## a-Al2O3 on monolayer MoS2, S atom (bonded to 3 Mo at 2.36 to 2.37 Å; 3.2 Å from the defect's centre; 1.5 Å into the monolayer MoS2 from the other interface) at an S vacancy (charge -1; spin moment 1 μB; 1.6 Å into the monolayer MoS2 from the interface) in a stack
PBEsol ΔSCF on HSE06+D3(BJ) geometries results
remark: atoms' shifts narrowly missed their lab check; one small model of the interface
initial-state part of the S 2p shift (relative to the mean line inside the monolayer MoS2 without the defect): -0.63 eV
final-state (screening) part of the S 2p shift (relative to the mean line inside the monolayer MoS2 without the defect): 0.15 eV